First-principles data

Within GGA-PBEsol, lanthanum copper oxyselenide [P4/nmm, No. 129] is found to have an enthalpy of formation of -2.1 eV per atom.